DFT results

Fr₂CuAgO₄ (Amm2, No. 38), +1% [100] uniaxial strain | DD-r2SCANH | calculated smallest direct gap 4.152 eV
Hg2InAlCl4 (Cm) | HSE | calculated smallest direct gap 1.351 eV